{"formula": "clean Ru(0001)", "case": "reaction Ru(chd)(CO)3 → C9H7O3Ru* + H* (by C-H scission; Ru(chd)(CO)3 = tricarbonyl(1,3-cyclohexadiene)ruthenium) at a full inhibitor layer of trimethoxy(propyl)silane (bound by Si(nPr)(OMe)3 → SiC6H15O3* + ½ H2; 1.9 per nm²), 1.57 nm² cell, gas at 10 Pa", "xc": "transition-state theory on optB88-vdW//r²SCAN+rVV10", "remark": "not checked against measurements; an unconfirmed saddle; no path to this product was searched; the inhibitors move aside, over an unknown barrier; with estimated vibrations", "base-10 logarithm of the per-site net rate in s⁻¹ at 150 °C, assuming no competing reactions": -13.7, "base-10 logarithm of the per-site net rate in s⁻¹ at 250 °C, assuming no competing reactions": -11.9, "base-10 logarithm of the per-site net rate in s⁻¹ at 350 °C, assuming no competing reactions": -10.6}
{"formula": "non-crystalline SiO2 with 4.1 surface OH groups per square nanometer", "case": "reaction Ru(PhEt)(Et-chd) → Ru(PhEt)* + Et-chd (Ru(PhEt)(Et-chd) = (1-ethyl-1,4-cyclohexadiene)(ethylbenzene)ruthenium) at a full inhibitor layer of trimethoxy(propyl)silane (bound by Si(nPr)(OMe)3 + H* → SiC5H13O2* + CH4O; 2.8 per nm²), less one molecule per cell,, 1.45 nm² cell, gas at 10 Pa", "xc": "transition-state theory on optB88-vdW//r²SCAN+rVV10", "remark": "not checked against measurements; no saddle was found; one patch of a glass that a learned potential made; the products lie above the transition state; the slab has a lower form; with estimated vibrations", "base-10 logarithm of the per-site net rate in s⁻¹ at 150 °C, assuming no competing reactions": -25.1, "base-10 logarithm of the per-site net rate in s⁻¹ at 250 °C, assuming no competing reactions": -19.4, "base-10 logarithm of the per-site net rate in s⁻¹ at 350 °C, assuming no competing reactions": -15.6}
{"formula": "amorphous Si3N4 film surface with NH2 and NH site densities of 4.3 and 4.3 nm⁻², respectively", "case": "reaction [C6H5S]* + Mo(CO)6 → [C6H5S]Mo(CO)5* + CO at a full inhibitor layer of benzenethiol (bound by PhSH + NH2* → C6H5S* + NH3; 3.4 per nm²), 1.16 nm² cell, gas at 10 Pa", "xc": "transition-state theory on HSE06-D3(BJ)//r²SCAN+rVV10", "remark": "not checked against measurements; an unconfirmed saddle; its edge-sharing tetrahedra may be unusually reactive; one patch of a glass that a learned potential made; the separated products may be too high; the slab has a lower form; with estimated vibrations", "base-10 logarithm of the per-site net rate in s⁻¹ at 150 °C, assuming no competing reactions": -29.3, "base-10 logarithm of the per-site net rate in s⁻¹ at 250 °C, assuming no competing reactions": -23.7, "base-10 logarithm of the per-site net rate in s⁻¹ at 350 °C, assuming no competing reactions": -20.0}
{"formula": "non-crystalline HfO2 with 6.7 surface OH groups per square nanometer", "case": "reaction O-H* + HfCp2Cl2 → O-Hf(C5H5)Cl2* + CpH (HfCp2Cl2 = dichlorobis(cyclopentadienyl)hafnium) at a full inhibitor layer of aniline (bound by aniline + OH* → C6H6N* + H2O; 4.2 per nm²), 1.19 nm² cell, gas at 10 Pa", "xc": "transition-state theory on optB88-vdW//r²SCAN+rVV10", "remark": "not checked against measurements; from a constrained structure, not a true saddle; one patch of a glass that a learned potential made; the final products' energy is unknown; with estimated vibrations", "base-10 logarithm of the per-site net rate in s⁻¹ at 150 °C, assuming no competing reactions": -59.5, "base-10 logarithm of the per-site net rate in s⁻¹ at 250 °C, assuming no competing reactions": -48.6, "base-10 logarithm of the per-site net rate in s⁻¹ at 350 °C, assuming no competing reactions": -41.1}
{"formula": "bare W(110)", "case": "reaction HfCp(NMe2)3 → C11H22HfN3* + H* (by C-H scission; HfCp(NMe2)3 = (cyclopentadienyl)tris(dimethylamido)hafnium) at a full inhibitor layer of trichloro(propyl)silane (bound by Si(nPr)Cl3 → SiC3H7* + 3 Cl*; 1.3 per nm²), less one molecule per cell,, 1.48 nm² cell, gas at 10 Pa", "xc": "transition-state theory on rev-vdW-DF2//r²SCAN+rVV10", "remark": "not checked against measurements; an unconfirmed saddle; the inhibitors move aside, over an unknown barrier; with estimated vibrations", "base-10 logarithm of the per-site net rate in s⁻¹ at 150 °C, assuming no competing reactions": 4.1, "base-10 logarithm of the per-site net rate in s⁻¹ at 250 °C, assuming no competing reactions": 4.1, "base-10 logarithm of the per-site net rate in s⁻¹ at 350 °C, assuming no competing reactions": 4.0}
{"formula": "non-crystalline Al2O3 with 7.2 surface OH groups per square nanometer", "case": "reaction OH* + pyrrole → NC4H4* + H2O, 1.11 nm² cell, gas at 10 Pa", "xc": "transition-state theory on HSE06-D3(BJ)//r²SCAN+rVV10", "remark": "r2SCAN+rVV10 missed its lab check on sticking probabilities; includes a surface proton's move; one patch of a glass that a learned potential made; other bonds change too; the slab has a lower form", "base-10 logarithm of the per-site net rate in s⁻¹ at 150 °C, assuming no competing reactions": -7.1, "base-10 logarithm of the per-site net rate in s⁻¹ at 250 °C, assuming no competing reactions": -5.1, "base-10 logarithm of the per-site net rate in s⁻¹ at 350 °C, assuming no competing reactions": -3.7, "base-10 logarithm of the per-site net rate in s⁻¹ at 450 °C, assuming no competing reactions": -2.8}